Task: estimate the ωB97M-V/SMD//B3LYP-D4 with no outer waters result for aqueous [MoO(C2H6O7P2)(OH)(H2O)2] (distorted octahedral, doublet, ligand bound by 2 phosphoryl O, protonated at alcohol O and phosphoryl O ×2; ligand, in any protonation state: 1-hydroxyethane-1,1-diphosphonate).
Answer: intrinsic atomic orbital charge on Mo 1.82 e, intrinsic atomic orbital charge on the 1-hydroxyethane-1,1-diphosphonate ligand -1.31 e, mean intrinsic atomic orbital charge per water ligand 0.17 e, intrinsic atomic orbital charge on the oxo ligand -0.48 e, intrinsic atomic orbital charge on the hydroxide ligand -0.37 e and intrinsic atomic orbital charge on the most positive H 0.457 e

Task: estimate the ωB97M-V/SMD//B3LYP-D4 with no outer waters result for aqueous [MoO(C3H2O4)(OH)(H2O)2] (distorted octahedral, doublet, ligand bound by 2 carboxyl O; ligand, in any protonation state: malonate).
Answer: intrinsic atomic orbital charge on Mo 1.81 e, intrinsic atomic orbital charge on the malonate ligand -1.21 e, intrinsic atomic orbital charge on the hydroxide ligand -0.43 e, intrinsic atomic orbital charge on the oxo ligand -0.50 e, mean intrinsic atomic orbital charge per water ligand 0.17 e and intrinsic atomic orbital charge on the most positive H 0.453 e